Simulation summary

gaseous AsHCl2, name: dichloroarsine by r2SCAN-D4//ωB97X-D3(BJ) (remark: this method's mean absolute error is over its lab check's limit) => vertical ionization energy 10.11 eV
gaseous P(O)H2, name: dihydridooxophosphorus by r2SCAN-D4//ωB97X-D3(BJ) (remark: not checked against measurements) => vertical ionization energy 9.94 eV, adiabatic ionization energy 9.12 eV, vertical electron affinity 1.20 eV, adiabatic electron affinity 1.69 eV, anion vertical detachment energy 1.95 eV
gaseous CHF3, name: trifluoromethane by ωB97M-V//ωB97X-D3(BJ) (remark: unsure, as CCSD(T) disagrees) => vertical ionization energy 14.55 eV
gaseous BH2(OH), name: hydroxyborane by CCSD(T)//ωB97X-D3(BJ) (remark: not checked against measurements) => vertical ionization energy 12.14 eV, adiabatic ionization energy 11.13 eV
gaseous Rh(CO)2, name: dicarbonylrhodium by B2GP-PLYP-D3(BJ)//ωB97X-D3(BJ) (remark: not checked against measurements) => vertical ionization energy 8.44 eV, vertical electron affinity 1.91 eV, adiabatic electron affinity 2.53 eV, anion vertical detachment energy 2.84 eV
gaseous SnH2F2, name: difluorodihydridotin by PBE0-D3(BJ)//ωB97X-D3(BJ) (remark: not checked against measurements) => vertical ionization energy 12.26 eV, adiabatic ionization energy 11.56 eV, adiabatic electron affinity 0.92 eV, anion vertical detachment energy 2.77 eV
gaseous GeMe3(SiCl3), name: trimethyl(trichlorosilyl)germane by B2GP-PLYP-D3(BJ)//ωB97X-D3(BJ) (remark: not checked against measurements) => vertical ionization energy 9.58 eV, adiabatic ionization energy 8.75 eV, adiabatic electron affinity 0.45 eV, anion vertical detachment energy 2.59 eV
gaseous HfCp2(OMe), name: bis(cyclopentadienyl)(methoxo)hafnium by PBE0-D3(BJ)//ωB97X-D3(BJ) (remark: not checked against measurements) => vertical ionization energy 5.50 eV, adiabatic ionization energy 5.42 eV
gaseous RuOI2, name: diiodooxoruthenium by B2GP-PLYP-D3(BJ)//ωB97X-D3(BJ) (remark: not checked against measurements; a ground state's spin is unsure; spin-contaminated) => vertical ionization energy 8.57 eV
gaseous IrOBr3, name: tribromooxoiridium by CCSD(T)//ωB97X-D3(BJ) (remark: not checked against measurements) => vertical ionization energy 9.56 eV, adiabatic ionization energy 9.54 eV, vertical electron affinity 2.86 eV
gaseous Hf(NMe2)3(OiPr), name: tris(dimethylamido)(isopropoxo)hafnium by ωB97M-V//ωB97X-D3(BJ) (remark: not checked against measurements) => vertical ionization energy 7.69 eV, adiabatic ionization energy 6.98 eV
gaseous SeMeCl, name: chloro(methyl)selenium by PBE0-D3(BJ)//ωB97X-D3(BJ) (remark: not checked against measurements) => vertical ionization energy 8.77 eV, adiabatic ionization energy 8.67 eV, adiabatic electron affinity 1.44 eV, anion vertical detachment energy 2.85 eV
gaseous SeS2, name: selenium disulfide by r2SCAN-D4//ωB97X-D3(BJ) (remark: this method's mean absolute error is over its lab check's limit) => vertical ionization energy 9.43 eV, adiabatic electron affinity 2.58 eV
gaseous SiCl2(NCO), name: dichloro(isocyanato)silicon by CCSD(T)//ωB97X-D3(BJ) (remark: not checked against measurements) => vertical ionization energy 8.94 eV, adiabatic ionization energy 7.62 eV, vertical electron affinity 1.90 eV, adiabatic electron affinity 2.93 eV, anion vertical detachment energy 3.83 eV
gaseous SbOBr2, name: dibromooxoantimony by PBE0-D3(BJ)//ωB97X-D3(BJ) (remark: not checked against measurements; not a one-electron transition, so may not be a spectrum's first strong band) => vertical ionization energy 10.07 eV
gaseous GaMe(OSiH3), name: methyl(siloxo)gallium by CCSD(T)//ωB97X-D3(BJ) (remark: not checked against measurements) => vertical ionization energy 7.84 eV, adiabatic ionization energy 6.65 eV, vertical electron affinity 1.33 eV, adiabatic electron affinity 1.76 eV, anion vertical detachment energy 2.14 eV
gaseous GaO, name: gallium monoxide by CCSD(T)//ωB97X-D3(BJ) (remark: not checked against measurements) => vertical ionization energy 10.24 eV, adiabatic ionization energy 10.04 eV, vertical electron affinity 2.64 eV, anion vertical detachment energy 2.64 eV
gaseous CaF2, name: calcium difluoride by r2SCAN-D4//ωB97X-D3(BJ) (remark: not checked against measurements) => vertical ionization energy 11.03 eV, adiabatic ionization energy 10.51 eV, vertical electron affinity 0.58 eV, adiabatic electron affinity 0.77 eV, anion vertical detachment energy 0.90 eV
gaseous Ph, name: phenyl radical by r2SCAN-D4//ωB97X-D3(BJ) (remark: not checked against measurements) => vertical ionization energy 9.12 eV, vertical electron affinity 0.41 eV, anion vertical detachment energy 1.21 eV
gaseous AlCl3(SMe2), name: trichloro(dimethyl sulfide)aluminium by CCSD(T)//ωB97X-D3(BJ) (remark: not checked against measurements) => vertical ionization energy 10.85 eV, adiabatic ionization energy (the cation is in loosely held pieces) 9.54 eV, adiabatic electron affinity (the anion is in loosely held pieces) 1.18 eV, anion vertical detachment energy (the anion is in loosely held pieces) 4.98 eV
gaseous Mg(OH)(OMe), name: hydroxo(methoxo)magnesium by B2GP-PLYP-D3(BJ)//ωB97X-D3(BJ) (remark: not checked against measurements) => vertical ionization energy 9.79 eV, adiabatic ionization energy 9.33 eV, adiabatic electron affinity 0.31 eV, anion vertical detachment energy 0.92 eV
gaseous AlH3(AsH3), name: (arsine)trihydridoaluminium by CCSD(T)//ωB97X-D3(BJ) (remark: not checked against measurements) => vertical ionization energy 10.41 eV, adiabatic ionization energy 9.17 eV, adiabatic electron affinity (the anion is in loosely held pieces) 0.59 eV, anion vertical detachment energy (the anion is in loosely held pieces) 2.80 eV
gaseous GaH2(NMe3), name: dihydrido(trimethylamine)gallium by r2SCAN-D4//ωB97X-D3(BJ) (remark: not checked against measurements) => vertical ionization energy 6.46 eV, adiabatic ionization energy 5.44 eV, adiabatic electron affinity 0.44 eV, anion vertical detachment energy 0.95 eV
gaseous Ga(CH2tBu)Cl2, name: dichloro(neopentyl)gallium by PBE0-D3(BJ)//ωB97X-D3(BJ) => vertical ionization energy 9.98 eV
gaseous SnFCl2, name: dichlorofluorotin by CCSD(T)//ωB97X-D3(BJ) (remark: not checked against measurements) => vertical ionization energy 9.99 eV, adiabatic ionization energy 9.01 eV, vertical electron affinity 3.43 eV, adiabatic electron affinity 4.14 eV, anion vertical detachment energy 4.66 eV
gaseous Si(NEt2), name: (diethylamido)silicon by ωB97M-V//ωB97X-D3(BJ) (remark: not checked against measurements) => vertical ionization energy 6.16 eV, adiabatic ionization energy 5.89 eV
gaseous SiF4(thf), name: tetrafluoro(tetrahydrofuran)silicon by B2GP-PLYP-D3(BJ)//ωB97X-D3(BJ) (remark: not checked against measurements) => vertical ionization energy 11.04 eV, adiabatic ionization energy (the cation is in loosely held pieces) 9.39 eV
gaseous Co(acac), name: (acetylacetonato)cobalt by ωB97M-V//ωB97X-D3(BJ) (remark: not checked against measurements) => vertical ionization energy 6.76 eV, adiabatic ionization energy 6.58 eV, vertical electron affinity 0.12 eV, adiabatic electron affinity 0.34 eV
gaseous Se(tBu)Cl, name: (tert-butyl)chloroselenium by PBE0-D3(BJ)//ωB97X-D3(BJ) (remark: not checked against measurements) => vertical ionization energy 8.38 eV, adiabatic ionization energy 8.26 eV, adiabatic electron affinity 1.44 eV, anion vertical detachment energy 2.88 eV
gaseous IrO2Cl2, name: dichlorodioxoiridium by ωB97M-V//ωB97X-D3(BJ) (remark: not checked against measurements; unsure, as CCSD(T) disagrees; the double hybrid and the other functionals disagree) => vertical ionization energy 10.28 eV
gaseous NiF(dmamp), name: (1-dimethylamino-2-methyl-2-propoxo)fluoronickel by B2GP-PLYP-D3(BJ)//ωB97X-D3(BJ) (remark: not checked against measurements; an electronic state is unsure) => vertical ionization energy 9.25 eV
gaseous InCl(OEt), name: chloro(ethoxo)indium by ωB97M-V//ωB97X-D3(BJ) (remark: not checked against measurements) => vertical ionization energy 8.57 eV, vertical electron affinity 2.32 eV, adiabatic electron affinity 3.00 eV, anion vertical detachment energy 3.44 eV